{"formula": "Cs2MgCrBr6", "sg": "C2/m", "xc": "r²SCAN+U+rVV10", "n(Cs 5p) per atom summed over filled states": 6.0, "occupied Cs 5p band center relative to the valence band maximum [eV]": -8.05, "n(Cr 3d) per atom summed over filled states": 4.6, "occupied Cr 3d band center relative to the valence band maximum [eV]": -2.08, "n(Br 4p) per atom summed over filled states": 5.7, "occupied Br 4p band center relative to the valence band maximum [eV]": -2.94}
{"formula": "Sr2Pt4Sb3As", "sg": "P-4m2", "xc": "r2SCAN meta-GGA", "n(As 4s) per atom summed over filled states": 1.8, "mean energy of the filled arsenic 4s states measured from the Fermi level [eV]": -11.15, "n(As 4p) per atom summed over filled states": 3.7, "mean energy of the filled arsenic 4p states measured from the Fermi level [eV]": -3.90}
{"formula": "La4PtCu3", "sg": "Pmm2", "xc": "r2SCAN meta-GGA", "n(La 5d) per atom summed over filled states": 2.3, "mean energy of the filled lanthanum 5d states measured from the Fermi level [eV]": -1.90, "n(La 4f) per atom summed over filled states": 0.2, "mean energy of the filled lanthanum 4f states measured from the Fermi level [eV]": -1.84, "n(Pt 5d) per atom summed over filled states": 8.9, "mean energy of the filled platinum 5d states measured from the Fermi level [eV]": -3.51}
{"formula": "Rb7DyFe6O2(PO4)8", "sg": "P-1", "xc": "r²SCAN+U", "n(P 3p) per atom summed over filled states": 1.0, "occupied P 3p band center relative to the valence band maximum [eV]": -5.25, "n(O 2p) per atom summed over filled states": 5.1, "occupied O 2p band center relative to the valence band maximum [eV]": -2.97}
{"formula": "Ba2Pd6SnGe", "sg": "C2/m", "xc": "r2SCAN meta-GGA", "n(Ba 5p) per atom summed over filled states": 6.0, "mean energy of the filled barium 5p states measured from the Fermi level [eV]": -13.62, "n(Pd 4d) per atom summed over filled states": 9.5, "mean energy of the filled palladium 4d states measured from the Fermi level [eV]": -2.86, "n(Sn 5s) per atom summed over filled states": 1.4, "mean energy of the filled tin 5s states measured from the Fermi level [eV]": -8.01}
{"formula": "Rh5B4", "sg": "P6_3/mmc", "xc": "r2SCAN meta-GGA", "n(Rh 4d) per atom summed over filled states": 8.2, "mean energy of the filled rhodium 4d states measured from the Fermi level [eV]": -3.06, "n(B 2p) per atom summed over filled states": 2.3, "mean energy of the filled boron 2p states measured from the Fermi level [eV]": -4.69}
{"formula": "Tl2HfSi3O9", "sg": "P6_3/m", "xc": "r2SCAN meta-GGA", "n(Tl 6s) per atom summed over filled states": 1.9, "occupied Tl 6s band center relative to the valence band maximum [eV]": -2.65, "n(Tl 6p) per atom summed over filled states": 0.5, "occupied Tl 6p band center relative to the valence band maximum [eV]": -2.84, "n(Hf 5d) per atom summed over filled states": 1.7, "occupied Hf 5d band center relative to the valence band maximum [eV]": -3.56}
{"formula": "UAuSn", "sg": "P63/mmc", "xc": "r2SCAN meta-GGA", "n(U 6d) per atom summed over filled states": 2.5, "mean energy of the filled uranium 6d states measured from the Fermi level [eV]": -2.84, "n(U 5f) per atom summed over filled states": 3.0, "mean energy of the filled uranium 5f states measured from the Fermi level [eV]": -0.67, "n(Au 5d) per atom summed over filled states": 9.5, "mean energy of the filled gold 5d states measured from the Fermi level [eV]": -5.15}
{"formula": "La6AuTe5", "sg": "C2/m", "xc": "r²SCAN+rVV10", "n(La 5d) per atom summed over filled states": 2.2, "mean energy of the filled lanthanum 5d states measured from the Fermi level [eV]": -2.66, "n(La 4f) per atom summed over filled states": 0.2, "mean energy of the filled lanthanum 4f states measured from the Fermi level [eV]": -2.35, "n(Au 5d) per atom summed over filled states": 9.4, "mean energy of the filled gold 5d states measured from the Fermi level [eV]": -4.98}
{"formula": "C7H4O2ClF", "sg": "P-1", "xc": "r²SCAN+rVV10", "n(C 2p) per atom summed over filled states": 2.6, "occupied C 2p band center relative to the valence band maximum [eV]": -4.82, "n(H 1s) per atom summed over filled states": 0.6, "occupied H 1s band center relative to the valence band maximum [eV]": -6.02, "n(O 2p) per atom summed over filled states": 4.7, "occupied O 2p band center relative to the valence band maximum [eV]": -4.01}
{"formula": "Hf4Pd15Al", "sg": "P4/mmm", "xc": "r2SCAN meta-GGA", "n(Hf 5d) per atom summed over filled states": 2.7, "mean energy of the filled hafnium 5d states measured from the Fermi level [eV]": -3.47, "n(Pd 4d) per atom summed over filled states": 9.3, "mean energy of the filled palladium 4d states measured from the Fermi level [eV]": -3.36, "n(Al 3p) per atom summed over filled states": 1.9, "mean energy of the filled aluminum 3p states measured from the Fermi level [eV]": -4.00}
{"formula": "ZnGa2Al", "sg": "P4/mmm", "xc": "r2SCAN meta-GGA", "n(Zn 3d) per atom summed over filled states": 9.9, "mean energy of the filled zinc 3d states measured from the Fermi level [eV]": -7.90, "n(Ga 4s) per atom summed over filled states": 1.2, "mean energy of the filled gallium 4s states measured from the Fermi level [eV]": -5.86, "n(Ga 4p) per atom summed over filled states": 2.2, "mean energy of the filled gallium 4p states measured from the Fermi level [eV]": -4.49}